Computed values

- Si2CN4 (Aea2), Pb on C's site: DD-RSH-CAM (remark: this charge state isn't settled) r_min(Pb–N), charge state q = +2 2.19 Å, Pb dopant offset from the lattice site at q = +2 2.10 Å